wadsleyite (Mg2SiO4) (Imma) by DFT (r2SCAN) => square root of the a-axis mean-square displacement of Mg at 298 K 0.064 Å, root mean square displacement (RMSD) of Mg along the crystallographic b axis at 298 K 0.063 Å, 298 K rms displacement ⟨u_c²⟩^(1/2) of magnesium atoms 0.069 Å, square root of the a-axis mean-square displacement of Si at 298 K 0.052 Å, root mean square displacement (RMSD) of Si along the crystallographic b axis at 298 K 0.052 Å, 298 K rms displacement ⟨u_c²⟩^(1/2) of silicon atoms 0.054 Å
GaC4N2H4Cl3 (C2/c) by r²SCAN+rVV10 => square root of the a-axis mean-square displacement of Cl at 298 K 0.193 Å, root mean square displacement (RMSD) of Cl along the crystallographic b axis at 298 K 0.177 Å, 298 K rms displacement ⟨u_c²⟩^(1/2) of chlorine atoms 0.176 Å